DFT results

Task: estimate the RPBE + transition-state theory with r2SCAN vibrations result for the Pt vacancy on Pt-terminated I4/mmm Pt2Si(101) (ideal cut, lowest-energy termination) (remark: the same calculation in r2SCAN missed its lab check on pure metals' adatoms; this ideal face wouldn't be stable in equilibrium).
Answer: decimal logarithm of the defect diffusivity in cm²/s for surface migration along [010] at 300 °C -9.1

Task: estimate the RPBE + transition-state theory with r2SCAN vibrations result for a native Si interstitial (Si_i) in NiSi (nickel monosilicide) (space group Pnma) (remark: the same calculation in r2SCAN missed its lab check on diffusion in compounds; its lowest form is Si on Ni's site plus Ni interstitial).
Answer: log10 of the defect diffusion coefficient along the c axis in cm²/s at 300 °C -10.6

Q: What does r2SCAN + transition-state theory with r2SCAN vibrations give for Si vacancy in LaSi2 (space group I41/amd) (remark: this method missed its lab check on diffusion in compounds)?
A: The log10 of the defect diffusion coefficient along the c axis in cm²/s at 300 °C is -7.5.

Task: estimate the PBEsol + transition-state theory with r2SCAN vibrations result for V_Au–V_Al complex in AlAu (space group P21/m) (cell with β = 92°) (remark: the same calculation in r2SCAN missed its lab check on diffusion in compounds; a lower path may exist).
Answer: lg D of the migrating defect in the [010] direction (b axis), D in cm² s⁻¹, 300 °C -5.3